When Sn2PbSi [P3m1] is calculated with DFT (PBEsol), the formation energy from the elements is 0.23 eV per atom.
When Cd5ZnS4Se2 [Pmm2] is calculated with BEEF-vdW, the directionally averaged hole effective mass (harmonic mean) is 0.271 m_0.
We ran TM on LaAlIn2O6 [R-3] and found that its calculated energy band gap is 2.49 eV.
We ran r2SCAN meta-GGA on TaCuSn [P63/mmc] (remark: without LO-TO splitting) and found that its highest-frequency Γ mode without LO–TO splitting is 204 cm^-1.
When AgCu2GaS4 [I-42m] is calculated with DFT-LDA, the calculated energy band gap is 0.00 eV.
We ran HSE06 hybrid DFT on Ta2Co3Cu [R-3m] (strained +4.5% in shear between [0001] and [1-100]) (remark: without LO-TO splitting) and found that its highest-frequency Γ mode without LO–TO splitting is 425 cm^-1.
We ran rVV10 on 3R-niobium diselenide (under biaxial strain of -0.5% in the (0001) plane) and found that its DOS within ~0.2 eV of EF is 0.977 states/eV per atom, its mean magnitude of the group velocity on the Fermi surface is 2.265 10⁵ m/s, its energy difference ΔE with respect to the unstrained lattice is 0.579 meV atom⁻¹ and its mean in-plane stress (negative in compression) is -0.875 GPa.
When Sc3Zn [I4/mmm] is calculated with OFR2, the formation energy from the elements is -0.04 eV per atom.